| Compound | Space group | Method | Remark | Enthalpy of formation [eV atom⁻¹] |
|---|---|---|---|---|
| trigonal TiHf2Se6 | P-3m1 | GGA-PBEsol | doubtful: it includes the strain energy of another functional's geometry | -1.2 |